{"compound": "CuAl7", "space_group": "P4/mmm", "method": "AM05", "remark": "doubtful", "density of states N(E) averaged over approximately EF ± 0.2 eV [states/eV per atom]": 0.358}